Computed values

Q: What does r2SCAN+rVV10 give for an isolated slab with 6 metal-atom layers built from bulk P21/c ZrO2 in the (-111) orientation (2 substitutional Lu (Zr site, central layers) and 1 V_O per 44 Å² supercell, clean slab) (remark: not checked against measurements)?
A: The ΔE_sol for host + bixbyite Lu2O3 → Lu-doped host + monoclinic ZrO2 is 0.737 eV per Lu and the absolute value of the change in the vacuum potential jump on dopant incorporation is 0.04 eV.

Q: What does r2SCAN+rVV10 give for a substrate-free Hf0.5Zr0.5O2 film 6 cation layers thick, cut parallel to the (101) plane of the tetragonal P42/nmc crystal (indexing cell 3.6 × 3.6 × 5.2 Å, Hf–Zr alternating-plane order, bare faces, 2 Lu-for-Hf and 1 O vacancy per 45 Å² cell, dopants in the second cation layer from the surface) (remark: not checked against measurements)?
A: The ΔE_sol for host + bixbyite Lu2O3 → Lu-doped host + monoclinic HfO2 is -0.583 eV per Lu and the dopant-induced shift in the vacuum-level step ΔE_vac (dopant side minus far side) is -1.02 eV.

Task: estimate the one-shot HSE06 on r2SCAN+rVV10 orbitals and geometries result for an isolated slab with 6 metal-atom layers built from bulk P21/c HfO2 in the (-111) orientation (bare slab, 2 Lu_Hf + 1 V_O per 44 Å² cell, Lu in the 2nd cation layer) (remark: not checked against measurements; includes a move of the O vacancy to the surface).
Answer: ΔE_sol for host + bixbyite Lu2O3 → Lu-doped host + monoclinic HfO2 0.224 eV per Lu